Simulation summary

Compound	System	Method	Remark	Result
SiHF₂ adsorbate on the Si termination of hexagonal MoSi₂(10-11)	-	rev-vdW-DF2	the surface itself rearranges; a pose with a barely broken bond is lower; some starts fell apart, so it may be short-lived	d_min(Si–Mo), adsorbate Si to surface Mo 2.52 angstrom; shortest bond between an Si atom of the adsorbate and an Si atom of the surface 2.71 angstrom; d_min(H–Mo), adsorbate H to surface Mo 1.88 angstrom; longest F-Si bond length in the adsorbate 1.64 angstrom; length of the Si–H bond in the adsorbed state 1.68 angstrom
Si₂H₆ on p(2×1)-O/Mo(110), 0.5 ML O in threefold hollows	intact molecule, surface coverage 0.89 nm^-2	RPBE	partly dissociated, with a bond stretched by over 18%	d_min(Si_ads-Mo_surf) 2.59 angstrom
Si₂H₆ adspecies on the Si termination of Mo₃Si(110)	-	rev-vdW-DF2	an adsorbate has partly split	d_min(Si–Mo), adsorbate Si to surface Mo 2.55 angstrom; shortest bond between an Si atom of the adsorbate and an Si atom of the surface 2.46 angstrom; d_min(H–Mo), adsorbate H to surface Mo 1.84 angstrom; d_min(H–Si), adsorbate H to surface Si 1.75 angstrom; longest Si-H bond length in the adsorbate 1.67 angstrom; d(Si–Si) in the adsorbate 2.78 angstrom
SiICH₃ adspecies on the Si termination of Mo₅Si₃(110)	-	rev-vdW-DF2	-	d_min(Si–Mo), adsorbate Si to surface Mo 2.52 angstrom; length of the C–H bond in the adsorbed state 1.10 angstrom; length of the C–Si bond in the adsorbed state 1.89 angstrom; length of the Si–I bond in the adsorbed state 2.55 angstrom